First-principles data

Cr4SiSe8 in #216 was studied in DFT (r2SCAN), where its average Bader volume per Cr atom equals 10.8 Å³, its average Bader volume per Si atom equals 10.6 Å³ and its average Bader volume per Se atom equals 28.6 Å³.
BaRu2Ga3 in #63 was studied in DFT (r2SCAN), where its heat of formation equals -0.40 eV/atom.
KSr2YI8 in #10 was studied in r2SCAN+rVV10, where its heat of formation equals -1.75 eV/atom.
inverse spinel dimagnesium titanate in #74 was studied in hybrid DFT (HSE06), where its calculated energy gap equals 4.36 eV.